Calculated properties

When Gd2Si2O7 (space group P21/c) is calculated with DFT-r2SCAN (remark: the magnetic order is undecided), the max. atomic moment is 6.88 μB, the saturation magnetisation μ_0M_s is 0.00 T and the energy gain of the FM state over the most stable alternative spin configuration is -1 meV per magnetic atom.
When orthorhombic Cu₃Sr₂O₅ (space group Cmmm) is calculated with r2SCAN+U, the max. atomic moment is 0.58 μB, the saturation magnetisation μ_0M_s is 0.00 T and the energy gain of the FM state over the most stable alternative spin configuration is -148 meV per magnetic atom.
We ran DFT-r2SCAN on trigonal Cr₂LaB₃ (space group P3̄m1) and found that its max. atomic moment is 2.94 μB, its saturation magnetisation μ_0M_s is 0.00 T and its energy gain of the FM state over the most stable alternative spin configuration is -415.9 meV per magnetic atom.
When NdY2ZrCr6Mn2Al6C6 (space group Cm) is calculated with DFT-r2SCAN (remark: 4f moments left out), the max. atomic moment is 2.56 μB, the saturation magnetisation μ_0M_s is 0.08 T, the magnitude of the spin polarization at the Fermi level is 4 % and the energy gain of the FM state over the most stable alternative spin configuration is -41 meV per magnetic atom.